ordered Ba0.5Sr0.5Zr0.5Ti0.5O3 in F-43m, no. 216 | PBE0 (remark: doubtful: it includes the strain energy of another functional's geometry) | ΔH_mix relative to Ba2ZrTiO6 (Fm-3m) and Sr2ZrTiO6 (Fm-3m) 4.400 meV/atom